Simulation summary

| Formula | Space group | Theory | Repulsion by spin fluctuations μₛ |
|---|---|---|---|
| cubic Y2ZnTl | Fm-3m, No. 225 | LDA | 0.36 |